First-principles data

We ran r2SCAN on MnFeCo4Ge2 (R-3m) and found that its density is 8.86 g/cc, its decomposition energy (negative if stable) is -11 meV per atom, its cohesive energy Ec is 4.56 eV atom⁻¹ and its N(EF) is 0.18 per eV per atom.